Computed values

We ran DFT-HSE06 on Cs3Dy3HfS8 (R-3m, #166) (remark: 4f levels left out) and found that its theoretical band-gap energy is 2.73 eV.
We ran DFT-r2SCAN on HfGa3 (I4/mmm) and found that its theoretical band-gap energy is 0.00 eV.
When Zr5Ru6Al (Immm, #71) is calculated with DFT-r2SCAN, the theoretical band-gap energy is 0.00 eV.
We ran DFT-HSE06 on Mg3VCl8 (R-3m, #166) and found that its theoretical band-gap energy is 4.50 eV.
We ran DFT-HSE06 on hafnium diphosphate (P-1, #2) and found that its theoretical band-gap energy is 7.32 eV.
When Fr2KTlBr6 (Fm-3m, #225) is calculated with r2SCAN+rVV10, the theoretical band-gap energy is 1.89 eV.
When TaTc (Pm-3m, #221) is calculated with DFT-r2SCAN, the theoretical band-gap energy is 0.00 eV.
When ZnGeF4 (C2/c, #15) is calculated with DFT-HSE06, the theoretical band-gap energy is 3.98 eV.
When Bi2Cu2O2TeS (P4mm) is calculated with DFT-r2SCAN, the theoretical band-gap energy is 0.28 eV.
We ran DFT-HSE06 on CH8N3O4PS (C2/c, #15) and found that its theoretical band-gap energy is 4.90 eV.
When BaSrNi4Sn2 (P-6m2, #187) is calculated with DFT-r2SCAN, the theoretical band-gap energy is 0.00 eV.
We ran DFT-HSE06 on Gd2PdPt3Sn2 (P3m1) and found that its theoretical band-gap energy is 0.00 eV.
We ran DFT-HSE06 on YbAuSb (P63mc) and found that its theoretical band-gap energy is 0.00 eV.
When SrAlTaO5 (C2/c, #15) is calculated with DFT-HSE06, the theoretical band-gap energy is 5.52 eV.
We ran DFT-r2SCAN on Ti2Nb (Pmmn) and found that its theoretical band-gap energy is 0.00 eV. Experimentally, Ti2Nb (phase not stated) has a band gap of 0 eV (a metal, no gap).
We ran DFT-HSE06 on K2Al2Sb3 (P21/c, #14) and found that its theoretical band-gap energy is 1.44 eV.